First-principles data

revTPSS run on ZrRuRhGa [F-43m] finished: ρ_calc = 9.98 g/cm3, electronic density of states at the Fermi level N(EF) = 0.07 per eV per atom
r2SCAN+rVV10 run on ScInTe3 [Cmc21] finished: ρ_calc = 5.46 g/cm3, energy above the lowest-energy combination of other phases = 18 meV atom⁻¹, cohesive energy = 3.79 eV atom⁻¹